Simulation summary

Crystal, Space group, System, Theory, Remark, Result
LaSbO4, C2/c, -, DFT (PBEsol), doubtful, orientationally averaged effective hole mass (harmonic average) 1.858 m_e
Be2CdS2Se, #36, -, DFT (PBEsol), -, ΔH_f -0.86 eV/atom
stannite Ag2ZnGeS4, -, -, DFT (PBEsol), -, B_0 70 GPa
N3Cl, Cmc21, at 4 GPa, r²SCAN+D3(BJ), without LO-TO splitting, maximum zone-center phonon frequency (no LO-TO splitting) 2198 cm⁻¹
SrIrSn, #129, -, DFT (PBEsol), -, in-plane ρ_0 × λ (⊥ c) 19.66 10⁻¹⁶ Ω m²; out-of-plane (c-axis) ρλ product 24.35 10⁻¹⁶ Ω m²; Poisson's ratio ν_H in the Hill approximation 0.261; longitudinal acoustic velocity (polycrystalline average) 3.437 km s⁻¹; polycrystalline transverse sound velocity 1.953 km s⁻¹; Θ_D (elastic) 221.5 K
ScSbO4, #13, -, DFT-LDA, doubtful, orientationally averaged effective hole mass (harmonic average) 2.470 m_e
InPS2Se2, #1, -, r2SCAN meta-GGA, -, ΔH_f -0.43 eV/atom
Ba2ZrPtO6, #225, -, DFT (PBEsol), doubtful, orientationally averaged effective hole mass (harmonic average) 1.842 m_e